First-principles data

Crystal	Case	Method	Remark	Result
HiPr-amd adsorbed on Al-terminated Ni2Al3(10-11)	HiPr-amd: N,N'-diisopropylacetamidine	rev-vdW-DF2	this method missed its lab check	adsorption energy (negative values indicate binding) -2.29 eV; reaction energy to form it from the gases CH4, NH3 and H2 4.40 eV
MoOCl4* on Si-terminated tetragonal MoSi2(112) with I* preadsorbed at 5.6 nm⁻²	slab cell with a surface area of 1.24 nm²	optB88-vdW//rev-vdW-DF2	the same calculation in rev-vdW-DF2 missed its lab check on clean surfaces; the surface itself rearranges; the layer rearranges into a higher form than its reference, and a lower one may exist; the search may have missed a lower arrangement of the layer	adsorption energy (negative values indicate binding) -1.52 eV
WF6 on the 0.25 ML fcc-O (2×2) precovered Pt(111) surface	molecularly adsorbed at 0.94 per nm²	rev-vdW-DF2	not checked against measurements	E_ads (negative for stable adsorption) -0.29 eV
SiH(CH3)3 adsorbed on Mo(110) precovered with 10.7 F per nm²	1.12 nm² cell	r²SCAN+rVV10//rev-vdW-DF2	the same calculation in rev-vdW-DF2 missed its lab check on clean surfaces; the layer rearranges into a higher form than its reference, and a lower one may exist; the layer has a lower arrangement that the search missed	adsorption energy (negative values indicate binding) -1.06 eV
adsorbed N2H4 on Ru(0001) bearing 2.9 preadsorbed trimethylenemethane (tmm) units per nm²	1.02 nm² cell, tmm: trimethylenemethane	r²SCAN+rVV10//rev-vdW-DF2	the same calculation in rev-vdW-DF2 missed its lab check on clean surfaces	adsorption energy (negative values indicate binding) -0.90 eV; E_ads − E_ads(clean surface), positive if weaker 1.01 eV
RuF5 adsorbed on an aluminum-terminated RuAl(100) slab precovered with 14.9 hydrogen atoms per nm²	slab cell with a surface area of 1.07 nm²	rev-vdW-DF2	this method missed its lab check on clean surfaces; the layer rearranges into a higher form than its reference, and a lower one may exist	adsorption energy (negative values indicate binding) -9.24 eV
SiHCl3 on an initially clean (100) surface of MgO	molecularly adsorbed at 0.71 per nm²	r²SCAN+rVV10	not checked against measurements; a bond of the surface opens	E_ads (negative for stable adsorption) -1.49 eV
SiF4 adsorption on clean P6_3mc ZnO(10-10)	molecularly adsorbed at 0.75 per nm²	RPBE-D3//r²SCAN+rVV10	not checked against measurements	E_ads (negative for stable adsorption) -1.46 eV
CO-precovered Rh(111) (9.9 CO per nm²) with adsorbed RhCl3	slab cell with a surface area of 1.01 nm²	optB88-vdW//rev-vdW-DF2	the same calculation in rev-vdW-DF2 missed its lab check on clean surfaces	adsorption energy (negative values indicate binding) -1.70 eV
SiH2(NHtBu)2 adsorbed on bare GaN(10-10)	molecularly adsorbed at 0.55 per nm²	rev-vdW-DF2//r²SCAN+rVV10	not checked against measurements; partly dissociated, with a bond stretched by over 18%	E_ads (negative for stable adsorption) -3.39 eV
HBr adsorption on AlN(10-10) bearing Al–NH2 and N–H terminations, one per top atom	molecularly adsorbed at 1.08 per nm²	ωB97M-V//r²SCAN+rVV10	not checked against measurements; at best metastable, as a reacted form is lower in r2SCAN+rVV10	E_ads (negative for stable adsorption) -0.23 eV
atomic Br adsorbed on Al-terminated Al3Ta(110) precovered with 7.2 Br per nm²	1.4 nm² cell	r²SCAN+rVV10//rev-vdW-DF2	the same calculation in rev-vdW-DF2 missed its lab check on clean surfaces; the surface itself rearranges; the layer rearranges into a lower form than its reference; the layer has a lower arrangement that the search missed; may include a further rebuilding of the surface	adsorption energy (negative values indicate binding) -3.02 eV
SiH3Cl precursor or reactant on an unpassivated monoclinic ZrO2(-111) surface	molecularly adsorbed at 0.75 per nm²	rev-vdW-DF2//r²SCAN+rVV10	not checked against measurements; at best metastable, as a reacted form is lower in r2SCAN+rVV10	E_ads (negative for stable adsorption) -0.80 eV
GeCl4/Si(111):H, with each top-layer Si bonded to a single H	molecularly adsorbed at 0.87 per nm²	rev-vdW-DF2//r²SCAN+rVV10	not checked against measurements	E_ads (negative for stable adsorption) -0.29 eV
H2 adsorbed on the Cl-precovered (6.9 nm⁻²), Ni/Si-terminated NiSi(111) surface	slab cell with a surface area of 1.16 nm²	optB88-vdW//rev-vdW-DF2	the same calculation in rev-vdW-DF2 missed its lab check on clean surfaces	adsorption energy (negative values indicate binding) -0.10 eV; E_ads − E_ads(clean surface), positive if weaker -0.02 eV
Hf(NMe2)4 adsorbed on Ge(111), with one Cl on each top Ge atom	molecularly adsorbed at 0.80 per nm²	rev-vdW-DF2//r²SCAN+rVV10	not checked against measurements; the gap nearly closes, so it's sensitive to the cell and method	E_ads (negative for stable adsorption) -0.57 eV
Ir(hfac)(CO)2 adsorbed on Ir(111) precovered with 11.2 Al per nm²	1.61 nm² cell, hfac: hexafluoroacetylacetonate	RPBE//rev-vdW-DF2	the same calculation in rev-vdW-DF2 missed its lab check on clean surfaces; the surface itself rearranges; it may split as it lands; the search may have missed a lower arrangement of the layer	adsorption energy (negative values indicate binding) -3.65 eV
Al(acac)I2 adsorbed on Al/Cu-terminated θ-CuAl2(101)	acac: acetylacetonate	optB88-vdW//rev-vdW-DF2	the same calculation in rev-vdW-DF2 missed its lab check; some starts fell apart, so it may be short-lived	adsorption energy (negative values indicate binding) -1.31 eV; E_f [Al(s)/CH4(g)/H2O(g)/HI(g)/H2(g) references] -0.29 eV
SiH2I2 adsorbed on Si-terminated NbSi2(10-12) precovered with 13.7 Si per nm²	1.53 nm² cell	r²SCAN+rVV10//rev-vdW-DF2	the same calculation in rev-vdW-DF2 missed its lab check on clean surfaces; the layer has a lower arrangement that the search missed	adsorption energy (negative values indicate binding) -0.63 eV
cyclopentadienyldicarbonylcobalt(I) on bare Cu(100)	molecularly adsorbed at 0.99 per nm²	rev-vdW-DF2	the same calculation in r2SCAN+rVV10 missed its lab check; partly dissociated, with a bond stretched by over 18%	E_ads (negative for stable adsorption) -1.48 eV
WCl5 adsorbed on bare rutile TiO2(110)	coverage 0.87 per nm², intact	r²SCAN+rVV10	not checked against measurements; the gap nearly closes, so it's sensitive to the cell and method; depends on the slab's thickness; at best metastable, as a reacted form is lower in r2SCAN+rVV10	E_ads (negative for stable adsorption) -1.31 eV
atomic N adsorbed on fluorinated α-Al2O3(1-102), with 8.2 terminal F and 8.2 bridging F per nm²	coverage 0.82 per nm²	r²SCAN+rVV10	not checked against measurements; the surface is metastable, as it has a lower form	E_ads (negative for stable adsorption) -0.09 eV; ΔE_ads relative to ½ N2(g) 4.71 eV
Co(acac)3 adsorbed on Co/Si-terminated CoSi(100) precovered with 1.9 N(CH3)2 per nm²	1.56 nm² cell, acac: acetylacetonate	optB88-vdW//rev-vdW-DF2	the same calculation in rev-vdW-DF2 missed its lab check on clean surfaces	adsorption energy (negative values indicate binding) -1.36 eV; E_ads − E_ads(clean surface), positive if weaker 0.96 eV
Ti(NMe2)4 adsorbed on hydroxylated rutile SnO2(110), with 4.7 terminal OH and 4.7 bridging OH per nm²	molecularly adsorbed at 0.78 per nm²	HSE06-D3//r²SCAN+rVV10	not checked against measurements; the gap nearly closes, so it's sensitive to the cell and method; depends on the slab's thickness; at best metastable, as a reacted form is lower in r2SCAN+rVV10	E_ads (negative for stable adsorption) -0.91 eV
CH3NCH2 adsorbed on Co/Si-terminated CoSi2(110)	-	RPBE//rev-vdW-DF2	the same calculation in rev-vdW-DF2 missed its lab check	adsorption energy (negative values indicate binding) -1.13 eV; reaction energy to form it from the gases CH4, NH3 and H2 2.19 eV
adsorbed H2 on tetragonal WSi2(112) (Si termination, Si precoverage 12.1 nm⁻²)	slab cell with a surface area of 1.24 nm²	r²SCAN+rVV10//rev-vdW-DF2	the same calculation in rev-vdW-DF2 missed its lab check on clean surfaces	adsorption energy (negative values indicate binding) -0.07 eV; E_ads − E_ads(clean surface), positive if weaker -0.01 eV
N2H4 adsorption on fluorinated β-Ga2O3(010) (2.9 F_t and 8.7 F_br per nm²)	molecularly adsorbed at 0.73 per nm²	rev-vdW-DF2//r²SCAN+rVV10	not checked against measurements; the surface is metastable, as it has a lower form; a bond of the surface opens	E_ads (negative for stable adsorption) -2.08 eV
EtSH adsorbed on bare β-Si3N4(10-10)	molecularly adsorbed at 0.76 per nm²	r²SCAN+rVV10	not checked against measurements	E_ads (negative for stable adsorption) -1.83 eV
pyridine adsorbed on fluorinated bixbyite Y2O3(111), with 9.3 F per nm²	molecularly adsorbed at 0.52 per nm²	HSE06-D3//r²SCAN+rVV10	not checked against measurements; one of several forms of this termination	E_ads (negative for stable adsorption) -1.15 eV
C2H4 adsorbed on bare θ-TaN(0001), ending in Ta	molecularly adsorbed at 1.12 per nm²	vdW-DF2	the same calculation in r2SCAN+rVV10 missed its lab check; the surface is metastable, as it has a lower form	E_ads (negative for stable adsorption) -1.45 eV
Al(CH3)3 adsorbed on the Br-precovered (7.7 nm⁻²), Al/Sc-terminated Al3Sc(111) surface	slab cell with a surface area of 1.16 nm²	RPBE//rev-vdW-DF2	the same calculation in rev-vdW-DF2 missed its lab check on clean surfaces	adsorption energy (negative values indicate binding) 0.21 eV
IrF6 adsorbed on Si-terminated IrSi(011) (axes b < a < c) with 7.6 Si per nm² adsorbed beforehand	slab cell with a surface area of 1.57 nm²	RPBE//rev-vdW-DF2	the same calculation in rev-vdW-DF2 missed its lab check on clean surfaces; the surface itself rearranges; an adsorbed state may be short-lived; it may split as it lands	adsorption energy (negative values indicate binding) -4.65 eV